Within CHGNet 0.3.0 (machine-learned potential), CsSmS2 (space group R-3m) is found to have a V/N of 31 Å^3/atom.
Ga3N2P (11-20) (space group P3m1) (t_film = 6.8 Å) was studied in LDA (remark: doubtful: it includes the strain energy of another functional's geometry), where its E_surf equals 0.9 J/m^2.
Within PET-OMat-S+D3(BJ) (machine-learned potential), BiSbS2I2 (space group Pmn21) is found to have a Hill shear modulus of 10.86 GPa, an E_VRH of 27.91 GPa and a Hill-averaged Poisson ratio of 0.285.
Within r²SCAN, Cd2Hg2ZnSe2S3 (space group Cm) is found to have a ΔEf of -0.6 eV atom⁻¹.
Mg4IrCu2 (0001) (space group R-3m) (t_film = 14.1 Å) was studied in PBEsol, where its DOS within ~0.2 eV of EF equals 0.560 states/eV per atom.
Within MACE-MPA-0 (machine-learned potential), Bi substituting for Mn in LiCu3MnSe4 (space group P-43m) (1 out of 4) is found to have a substitution energy E_sub of 2.6 eV.
Within SevenNet-l3i5 (machine-learned potential), Pd10Au2SbAs (space group I4/mmm) is found to have a ΔEf of -0.2 eV atom⁻¹.
Within BEEF-vdW, neutral Te on the S site (site 1 of 2) in Hf3S5Te (space group P31m) (vs. pure elements, 27 atoms/cell) (remark: doubtful: it includes the strain energy of another functional's geometry) is found to have a defect formation enthalpy ΔHf of 1.6 eV.